Simulation summary

Cd1 Hg2 Mg1 Te4 in P3m1, #156 | HSE06 | ρ: 6.220 g/cm^3 | average distance from each atom to its closest neighbor: 2.827 angstrom | lattice parameter a: 4.624 angstrom | lattice parameter c: 30.23 angstrom | average of the 4 shortest interatomic distances from the Te site: 2.832 angstrom
Nb7Ru in Im-3m, +1.5% uniaxial strain along [001] | r²SCAN | ρ: 8.990 g/cm^3 | average distance from each atom to its closest neighbor: 2.825 angstrom | min. Ru–1NN distance: 2.825 angstrom | largest Ru–ligand distance in the first coordination shell: 2.825 angstrom | mean transverse normal strain: -0.473 %
Au1 Cl1 Cs4 I2 in P-1, #2 | r²SCAN | ρ: 4.014 g/cm^3 | average distance from each atom to its closest neighbor: 3.679 angstrom | lattice parameter a: 10.58 angstrom | b-axis lattice constant: 10.60 angstrom | lattice parameter c: 10.60 angstrom | average of the 6 shortest interatomic distances from the Cs site: 3.750 angstrom
Co2 Fe6 Mn1 Ni1 in I4mm, #107, I4mm-ordered, unlike-pair fraction 57% | PBEsol | ρ: 8.599 g/cm^3 | average distance from each atom to its closest neighbor: 2.413 angstrom | lattice parameter a: 3.916 angstrom | lattice parameter c: 28.54 angstrom
Ca1 O3 Pt1 in P6_3mc, #186 | HSE06 | ρ: 6.469 g/cm^3 | average distance from each atom to its closest neighbor: 2.047 angstrom | lattice parameter a: 5.523 angstrom | lattice parameter c: 5.502 angstrom | average of the 6 shortest interatomic distances from the Pt site: 2.005 angstrom
Al1 In1 S6 Zn3 in R3, #146 | HSE06 | ρ: 3.668 g/cm^3 | average distance from each atom to its closest neighbor: 2.298 angstrom | lattice parameter a: 6.665 angstrom | lattice parameter c: 18.72 angstrom | average distance from the S site to the atoms in its nearest-neighbour shell: 2.365 angstrom
ordered In0.5Al0.5S in Cm, #8 | r²SCAN | ρ: 3.443 g/cm^3 | average distance from each atom to its closest neighbor: 2.411 angstrom | lattice parameter a: 6.040 angstrom | b-axis lattice constant: 12.33 angstrom | lattice parameter c: 6.099 angstrom | β angle of the conventional unit cell: 119.0 degrees
Co1 Ru3 W1 in Cm, #8 | r²SCAN | ρ: 13.52 g/cm^3 | average distance from each atom to its closest neighbor: 2.598 angstrom | lattice parameter a: 8.418 angstrom | b-axis lattice constant: 3.764 angstrom | lattice parameter c: 5.960 angstrom | β angle of the conventional unit cell: 134.7 degrees
Er1 Os2 in Fd-3m, #227 | PBEsol | ρ: 17.54 g/cm^3 | average distance from each atom to its closest neighbor: 2.788 angstrom | lattice parameter a: 7.457 angstrom | average of the 16 shortest interatomic distances from the Er site: 3.126 angstrom
Hg7 S2 Te5 in R3m, #160 | r²SCAN | ρ: 7.620 g/cm^3 | average distance from each atom to its closest neighbor: 2.727 angstrom | lattice parameter a: 4.527 angstrom | lattice parameter c: 77.57 angstrom | average of the 4 shortest interatomic distances from the Hg site: 2.775 angstrom
Zr3Sn2S3Se7 in P3m1 | r²SCAN+rVV10 | ρ: 5.106 g/cm^3 | average distance from each atom to its closest neighbor: 2.650 angstrom | lattice parameter a: 3.771 angstrom | lattice parameter c: 30.64 angstrom | average of the 6 shortest interatomic distances from the Zr site: 2.638 angstrom
L12 VPd3, +0.5% (001) biaxial strain | r²SCAN | ρ: 10.49 g/cm^3 | average distance from each atom to its closest neighbor: 2.742 angstrom | min. V–1NN distance: 2.742 angstrom | largest V–ligand distance in the first coordination shell: 2.755 angstrom